Calculations on monoclinic Ba₂SbTaO₆ (C2/m) with LDA yield a calculated band gap of 1.70 eV.

Calculations on rhombohedral Mg₂Sc₃MnS₈ (R-3m) (at 3 GPa) with LDA yield a calculated band gap of 0.00 eV.

Calculations on monoclinic SnMo₃SSe₇ (Pm) with rev-vdW-DF2 yield a calculated band gap of 0.00 eV.

With r²SCAN, we obtain for BaCo3Ni2 (P6/mmm) a calculated band gap of 0.00 eV.